DFT results

1. Zn2Cd2SSe2Te (Amm2): vdW-DF-C09 V/N 26 A^3/atom
2. SrPdSe (I41md): r2SCAN mass density 6.371 g/cc, average nearest-neighbor distance 2.780 Å, a 4.276 Å, c-axis length 15.57 Å, ⟨d⟩ from the Se site to its 3 NNs 2.533 Å
3. Cs3H2F (I4/mmm): LDA absorption edge at α = 10 μm⁻¹ 3.027 eV, reflectivity R(λ = 589 nm) 10.64 %, index of refraction n for 589 nm light 1.968, 589 nm extinction coefficient 0.001, index of refraction n for 193 nm light 1.387, 193 nm extinction coefficient 0.603
4. NbMoCo8Al2 (P3m1): r2SCAN (remark: doubtful; without LO-TO splitting) highest Γ-point phonon frequency 379 cm^-1
5. Co3Ni2Cu (P3m1): PBEsol V/N 11 A^3/atom
6. Hf5Zn4Al (P4/mmm): PBEsol+SOC (remark: doubtful) electronic DOS in a window of about ±0.2 eV centered on the Fermi energy 0.433 states/eV per atom
7. TaS2 (R-3m), +1% uniaxial strain along [0001]: r²SCAN+D3(BJ) electronic DOS in a window of about ±0.2 eV centered on the Fermi energy 0.503 states/eV per atom, E_strain 0.230 meV/atom, axial stress under uniaxial loading (tensile positive) 0.486 GPa
8. Mn2FeCoNi2 (P3m1), cell parameters taken from Mn2FePtNi2: r2SCAN magnetic moment per atom 2.3 μB/atom
9. C16H6N4O4 (P21): PET-OMAD-S+D3(BJ) (machine-learned potential) lowest optical phonon frequency at Γ (imaginary shown as negative) 23.69 cm^-1
10. W2MoCo2Ni7 (C2/m), (010) plane strained biaxially by -4.5%: r²SCAN+SOC electronic DOS in a window of about ±0.4 eV centered on the Fermi energy 0.950 states/eV per atom
11. A-lanthana, uniaxial strain ε = -1% along [11-20]: PBEsol calculated Eg^dir 3.868 eV; vs experiment: La2O3 (C-form, Ia-3): optical gap 5.6 eV (film, onset of strong absorption, UV absorption edge)
12. K2VFCl4 (P4/mmm): OFR2 calculated band gap Eg 0.0 eV
13. Cd4S3Se (Pmm2): rev-vdW-DF2 calculated band gap Eg 0.0 eV
14. Fe2Ni9Si (P4/mmm): r2SCAN mass density 8.628 g/cc, average nearest-neighbor distance 2.464 Å, a 3.501 Å, c-axis length 10.49 Å, ⟨d⟩ from the Si site to its 12 NNs 2.460 Å
15. CuInSn2O6 (R3): r2SCAN V/N 12 A^3/atom
16. Zr4HgC2Bi (P-6m2): MACE-MPA-0 (machine-learned potential) isotropic shear modulus μ (Hill approximation) 58.69 GPa, Young's modulus (Voigt–Reuss–Hill average) 152.1 GPa, elastic modulus C11 213.5 GPa, elastic modulus C12 94.30 GPa, elastic modulus C13 78.01 GPa, elastic modulus C33 191.9 GPa